Simulation summary

Calculations on Ge2O3 (R-3) with DFT (LDA) yield an elastic stiffness c13 of 12.73 GPa, an elastic stiffness c33 of 37.63 GPa, an elastic stiffness c44 of 5.81 GPa and a νH of 0.281.